{"compound": "amorphous InGaZnO4 of low density (5.53 g/cm³)", "system": "In atom (bonded to 4 O at 2.04 to 2.11 Å), defect-free, quenched sample 6", "method": "r2SCAN with semicore states", "remark": "such values missed their lab check, which had only other elements; a learned potential made the glass", "quadrupole coupling constant C_Q of ¹¹⁵In [MHz]": -209}